Computed values

formula, space group, case, experimental value, method, remark, result
orthorhombic In5P3S3, "Pmm2, No. 25", -, -, r2SCAN meta-GGA, -, bulk elastic modulus 41 GPa
Mg2CdZn2Te5, I-4m2, -, -, r2SCAN meta-GGA, -, ΔEf -0.8 eV per atom
Hf8GeSi7, P-1, -, -, "r2SCAN, at 300 K with vibrations", -, phonon-corrected volume V at room temperature from the r2SCAN meta-GGA 17.22 A^3/atom
tetragonal GdSnTe, "P4/nmm, No. 129", -, -, r2SCAN+rVV10, -, bulk elastic modulus 59 GPa
rock-salt RbI, Fm-3m, -, "density = 3.585 g/cm³ (single crystal, 220 K), cohesive energy = 515 kJ/mol (heats of formation)", r2SCAN+rVV10, -, mass density 3.62 g/cm³; energy above the lowest-energy combination of other phases -283 meV per atom; energy of cohesion 2.85 eV per atom
tetragonal Hf3Ga2, "P4/mbm, No. 127", -, -, r2SCAN meta-GGA, the magnetic order is undecided, magnetization M 0.0 μ_B/atom
monoclinic Zr2PtSi2, "C2/m, No. 12", -, -, r2SCAN meta-GGA, -, ΔEf -1.1 eV per atom
hexagonal Sc5MgIn3, "P63/mcm, No. 193", "wavelength: 633, thickness: 10", -, "PBEsol, for the best-conducting or the mean polarisation", above a zero of ε1 at 0.73 eV that is too damped to count, energy of the lowest-lying plasmon mode for the most conducting or the mean polarization 12.57 eV